vdW-DF gives WV2S6 [R-3, no. 148] a lowest ω_opt(Γ) (< 0 if imaginary) of -57.01 1/cm. PBEsol gives Zr4CoCu [Cmmm, no. 65] a lowest ω_opt(Γ) (< 0 if imaginary) of 72.99 1/cm. r2SCAN gives HgZn3Se2Te2 [P3m1, no. 156] (+3% uniaxial strain along [11-20]) a lowest ω_opt(Γ) (< 0 if imaginary) of 21.28 1/cm. PBEsol gives InAgSSe [R-3m] a lowest ω_opt(Γ) (< 0 if imaginary) of 34.82 1/cm. PBEsol gives Mo7Al [Cmmm] a lowest ω_opt(Γ) (< 0 if imaginary) of 137.7 1/cm, an e-ph coupling constant of 0.459 and an electronic mean free path at T = 300 K of 4.779 nm. PBEsol gives ScNbGa [P4/nmm, no. 129] a lowest ω_opt(Γ) (< 0 if imaginary) of 107.4 1/cm. PBEsol predicts that ZnAl3 [C2/m, no. 12] has a lowest ω_opt(Γ) (< 0 if imaginary) of 96.61 1/cm, an e-ph coupling constant of 0.471 and an electronic mean free path at T = 300 K of 16.05 nm. r2SCAN predicts that Cu3In3SiSe8 [P-4, no. 81] has a lowest ω_opt(Γ) (< 0 if imaginary) of 51.26 1/cm. rVV10 predicts that HfPt4Se9Te [P3m1, no. 156] (+0.8% biaxial strain in the (0001) plane) has a lowest ω_opt(Γ) (< 0 if imaginary) of 17.38 1/cm. HSE06+D3 gives MoCl6 [P-31m, no. 162] (at 0.5 GPa) a lowest ω_opt(Γ) (< 0 if imaginary) of 55.80 1/cm. PBEsol predicts that Cd3Zn3SeTe5 [P3m1, no. 156] (+1% uniaxial strain along [0001]) has a lowest ω_opt(Γ) (< 0 if imaginary) of 20.51 1/cm. PET-OMat-S (machine-learned potential) predicts that Y2AuGe [Amm2, no. 38] has a lowest ω_opt(Γ) (< 0 if imaginary) of 77.05 1/cm.